Within GGA-PBEsol, a film, in (100) orientation, of TiPt8 (t ≈ 8 Å, outermost Pt atoms replaced with Rh) is found to have an electronic density of states near the Fermi level (within about 0.2 eV) of 1.514 states/eV per atom.

Within BEEF-vdW, a (10-11) slab of Fe4Ni [R-3m] (thickness t = 8.4 Å) is found to have an electronic density of states near the Fermi level (within about 0.2 eV) of 1.111 states/eV per atom, a degree of spin polarisation around E_F of -72.96 % and a highest spin moment of any atom of 2.877 μB.

Within BEEF-vdW, a (001) slab of Ta10W [C2/m] (thickness t = 18.5 Å) is found to have an electronic density of states near the Fermi level (within about 0.2 eV) of 1.263 states/eV per atom.

A (10-10) slab of Y3PS2 [P-3m1] (thickness t = 13.5 Å) was studied in MS-PBEl, where its electronic density of states near the Fermi level (within about 0.2 eV) equals 0.359 states/eV per atom.